We ran r2SCAN on orthorhombic Nb<sub>3</sub>C<sub>2</sub> (niobium carbide) [Fddd] and found that its net moment is 0.0 μB per atom.
When hexagonal ZrTiZnN (zirconium titanium zinc nitride) [P6<sub>3</sub>mc] is calculated with r2SCAN, the energy of formation is -1.1 eV per atom.
When the (110) face of tetragonal Sc<sub>3</sub>MgAg<sub>4</sub> intermetallic [P4/mmm] is calculated with r2SCAN, the work function is 3.8 eV.
We ran r2SCAN on the (101) face of monoclinic Pd<sub>4</sub>Cu<sub>3</sub> intermetallic [C2/m] and found that its surface energy is 1.6 J/m².
When triclinic Li<sub>4</sub>Bi<sub>2</sub>O<sub>5</sub> (lithium bismuth oxide) [P-1] is calculated with DD-r²SCANH with spin-orbit coupling, the theoretical band gap is 4.3 eV.
We ran r²SCAN+rVV10 on monoclinic C<sub>2</sub>H<sub>6</sub>O<sub>2</sub>Se [C2/c] and found that its theoretical band gap is 3.7 eV.
When Ti3Zn3N [Fd-3m] is calculated with r2SCAN, the volume is 13 Å³ per atom.
We ran r2SCAN on tetragonal CuCd<sub>2</sub>GaTe<sub>4</sub> (copper cadmium gallium telluride) [I-42m] and found that its net moment is 0.0 μB per atom.